oxygen vacancy (V_O) in amorphous indium zinc oxide with In:Zn = 5:1, E_F at CBM, ½O₂ as reference state, 174-atom structure no. 2 by DD-PBE0 (remark: a learned potential made the glass; not checked against measurements) => combined formation (lowest) and long-range migration energy, E_f + E_b, in the +2 charge state 2.69 eV
oxygen vacancy (V_O) in amorphous indium gallium oxide with In:Ga = 1:2, E_F at CBM, ½O₂ as reference state, 180-atom structure no. 4 by HISS (remark: a learned potential made the glass; not checked against measurements; corrected for the glass's own relaxation) => combined formation (lowest) and long-range migration energy, E_f + E_b, in the +2 charge state 4.98 eV
interstitial H in amorphous In-Ga-Zn oxide (In:Ga:Zn = 1:1:2), mean over samples, Fermi level at the conduction band minimum, against ½H2 by DD-PBE0 (remark: a learned potential made the glass; the activation energy is too high, to judge by measurements) => combined formation (lowest) and long-range migration energy, E_f + E_b, in the +1 charge state 0.70 eV
interstitial H in amorphous Ga-Zn oxide (Ga:Zn = 5:1), 174-atom sample no. 5, Fermi level at the conduction band minimum, against ½H2 by DD-PBE0 (remark: a learned potential made the glass; the activation energy is too high, to judge by measurements) => combined formation (lowest) and long-range migration energy, E_f + E_b, in the +1 charge state 1.55 eV
a-Ga-Zn-O (Ga:Zn = 1:1) containing an H_i defect, E_F at CBM, ½H₂ as reference state, 162-atom structure no. 2 by HSE06 (relaxed in HSE06) (remark: a learned potential made the glass; the activation energy is too high, to judge by measurements) => combined formation (lowest) and long-range migration energy, E_f + E_b, in the +1 charge state 0.92 eV
a-In-Ga-O (In:Ga = 1:5) containing an H_i defect, E_F at CBM, ½H₂ as reference state, 180-atom structure no. 6 by HISS (remark: a learned potential made the glass; the activation energy is too high, to judge by measurements) => combined formation (lowest) and long-range migration energy, E_f + E_b, in the +1 charge state 1.28 eV
O-site vacancy in the amorphous phase of Ga₂O₃, E_F at CBM, ½O₂ as reference state, 180-atom structure no. 3 by HSE (remark: a learned potential made the glass; not checked against measurements) => combined formation (lowest) and long-range migration energy, E_f + E_b, in the +2 charge state 5.06 eV
an O vacancy in amorphous In-Ga-Zn oxide (In:Ga:Zn = 1:3:6), 154-atom sample no. 3, Fermi level at the conduction band minimum, against ½O2 by r²SCAN (remark: a learned potential made the glass; not checked against measurements) => combined formation (lowest) and long-range migration energy, E_f + E_b, in the +2 charge state 4.28 eV
H interstitial in amorphous In-Ga-Zn-O (In:Ga:Zn = 1:4:1), E_F at CBM, ½H₂ as reference state, 174-atom structure no. 7 by HISS (remark: a learned potential made the glass; the activation energy is too high, to judge by measurements) => combined formation (lowest) and long-range migration energy, E_f + E_b, in the +1 charge state 0.95 eV
O vacancy in amorphous In–Ga–Zn–O with a cation ratio In:Ga:Zn of 3:1:1, E_F at CBM, ½O₂ as reference state, 168-atom structure no. 1 by HSE06 (relaxed in HSE06) (remark: a learned potential made the glass; not checked against measurements) => combined formation (lowest) and long-range migration energy, E_f + E_b, in the +2 charge state 3.24 eV
O vacancy in amorphous In–Ga–Zn–O with a cation ratio In:Ga:Zn of 5:1:3, E_F at CBM, ½O₂ as reference state, 168-atom structure no. 6 by DD-PBE0 (remark: a learned potential made the glass; not checked against measurements) => combined formation (lowest) and long-range migration energy, E_f + E_b, in the +2 charge state 3.29 eV
O vacancy in amorphous In–Ga–Zn–O with a cation ratio In:Ga:Zn of 1:1:4, E_F at CBM, ½O₂ as reference state, 156-atom structure no. 3 by r²SCAN (remark: a learned potential made the glass; not checked against measurements) => combined formation (lowest) and long-range migration energy, E_f + E_b, in the +2 charge state 3.61 eV
a-In-Ga-O (In:Ga = 3:1) containing an H_i defect, E_F at CBM, ½H₂ as reference state, 180-atom structure no. 5 by r²SCAN (remark: a learned potential made the glass; the activation energy is too high, to judge by measurements) => combined formation (lowest) and long-range migration energy, E_f + E_b, in the +1 charge state 0.03 eV
an O vacancy in amorphous In-Ga-Zn oxide (In:Ga:Zn = 2:1:2), mean over samples, Fermi level at the conduction band minimum, against ½O2 by HSE (remark: a learned potential made the glass; not checked against measurements) => combined formation (lowest) and long-range migration energy, E_f + E_b, in the +2 charge state 3.14 eV
a-In-Zn-O (In:Zn = 1:2) containing an H_i defect, E_F at CBM, ½H₂ as reference state, 156-atom structure no. 5 by r²SCAN (remark: a learned potential made the glass; the activation energy is too high, to judge by measurements) => combined formation (lowest) and long-range migration energy, E_f + E_b, in the +1 charge state -0.11 eV
oxygen vacancy (V_O) in amorphous indium gallium oxide with In:Ga = 2:1, averaged over samples, E_F at the CBM, relative to ½O₂ by DD-PBE0 (remark: a learned potential made the glass; not checked against measurements) => combined formation (lowest) and long-range migration energy, E_f + E_b, in the +2 charge state 3.35 eV